DFT results

crystal  space group  system  method  remark  computed band gap Eg [eV]
In₃S₄  Cmmm, no. 65  -  BEEF-vdW  -  0.0
ordered Cd₀.₂₅Hg₀.₇₅S  R3m, no. 160  -2.4% uniaxial strain along [11-20]  DFT-PBEsol  -  0.0
C₈H₃₂N₄O₁₆P₄  I4̄, no. 82  at 4 GPa  PBEsol+D3  -  5.9
W2Rh2CoAl5  P1  Cm order  hybrid DFT (HSE06)  -  0.0
KCdGeO3F  P-6m2  on the lattice of KSrGeO3F  LAK  -  1.1
CoNi₃Cu₂  P3m1, no. 156  +2.4% uniaxial strain along [11-20], other dimensions held  PBEsol+DMFT  -  0.0
Pr₂HfN₂S₂  I4/mmm, no. 139  -  hybrid DFT (HSE06)  doubtful  1.5
In2AlSb3  I4/mmm  -1.5% uniaxial strain along [110]  hybrid DFT (HSE06)  -  0.0